crystal; space group; theory; width of the energy range where the principal components of Re ε differ in sign [eV]; average interband dielectric loss factor ε″ over the 800–2500 nm band
Zn₅Pt₄Y₂; Fmmm, orthorhombic; DFT (r2SCAN); 0.00; 36
Ga₅Cu₃Ca; Cmcm, orthorhombic; DFT (r2SCAN); 0.00; 48
ScTe; P-6m2, hexagonal; r2SCAN+rVV10; 0.00; 8.0
BaCa2Au2; Cmc21; DFT (r2SCAN); 0.00; 39
Tl₇Na₂; P-31m, trigonal; DFT (r2SCAN); 0.00; 62
Ni7SbP2; I4/mmm; DFT (r2SCAN); 0.00; 35
Sn₃Ir₂RuMg₃; P-62m, hexagonal; DFT (r2SCAN); 0.00; 28
Sn₂AuMg₈; Immm, orthorhombic; DFT (r2SCAN); 0.00; 37
BiSn₂Au; R3m, rhombohedral; r2SCAN+rVV10; 0.00; 61
LaNi6Zn6; Immm; DFT (r2SCAN); 0.00; 50
TaSbS4; P2/m; r2SCAN+rVV10; 0.26; 11
Sc₂YS; R3m, rhombohedral; DFT (r2SCAN); 0.00; 31
Ag₆YCa₅; Cmmm, orthorhombic; DFT (r2SCAN); 0.00; 13
InCuPdBa; R3m, rhombohedral; DFT (r2SCAN); 0.00; 18
KRuP; P4/nmm; r2SCAN+rVV10; 0.00; 9.5
Zr3TiRh2; P4mm; DFT (r2SCAN); 0.00; 46
PdMg₃Ca₂; R-3m, rhombohedral; DFT (r2SCAN); 0.00; 34
SrNi3Sn2; C2/m; DFT (r2SCAN); 0.00; 32
AlNi₄Ca₂Si₃; P-4m2, tetragonal; DFT (r2SCAN); 0.00; 37
Ca2Cu3ZnGe4; P-4m2; DFT (r2SCAN); 0.00; 26
Ag₄Mg₂CaBa; R-3m, rhombohedral; DFT (r2SCAN); 0.00; 28
Al₂Pd₃Sr; P6/mmm, hexagonal; DFT (r2SCAN); 0.00; 34
CuPtRh₆; C2/m, monoclinic; DFT (r2SCAN); 0.00; 135
Ca2Pd4Ge3Sb; P-4m2; DFT (r2SCAN); 0.00; 36